DFT results

- (100)-oriented Al12Pb surface [I4/mmm]: r2SCAN surface energy γ 0.80 J/m^2
- (112)-oriented Ti6ON2 surface [Pnnm]: r²SCAN+rVV10 surface energy γ 2.74 J/m^2
- (310)-oriented B2 DyAl surface: r2SCAN work function 3.42 eV
- ZrSnO4 [Cmmm], gap: HSE06, wavelength: 589, thickness: 500: r²SCAN with independent particles and HSE06's gap, where absorption reaches 1 per μm (remark: 0.71 eV above the gap) absorption onset (α = 1 μm⁻¹) 4.61 eV
- Sr5Sn2As6 [Pbam]: r2SCAN heat of formation -1.09 eV per atom
- Li2Co3NbO8 [P63mc]: r²SCAN+rVV10 shear modulus 82 GPa, Young's modulus of elasticity 215 GPa
- (110)-oriented Ca8La surface [I4/mmm]: r2SCAN work function 2.76 eV
- Fe4CoIn2 [R-3m]: r2SCAN maximum local magnetic moment 2.86 Bohr magnetons, magnetic polarization J 1.41 T, abs((N_↑ − N_↓)/(N_↑ + N_↓)) at E_F 47 %, lowest energy among non-FM spin configurations, referenced to FM 94 meV per magnetic atom
- SrCu2GeS4 [I-42m], (001) surface: r²SCAN+rVV10 (remark: may be polar) surface energy γ 1.03 J/m^2
- HfTaAl6 [P4/mmm]: r2SCAN shear modulus 107 GPa, Young's modulus of elasticity 251 GPa
- (110)-oriented KAlO2 surface [I-42d]: r²SCAN+rVV10 surface energy γ 1.49 J/m^2
- (11-21)-oriented ErFe3Co2 surface [P6/mmm]: r2SCAN r2SCAN E_ad(H2O) -1.03 eV, r2SCAN E_ad(NH3) -0.98 eV, H2O adsorption energy minus NH3 adsorption energy with the r2SCAN meta-GGA functional -0.059 eV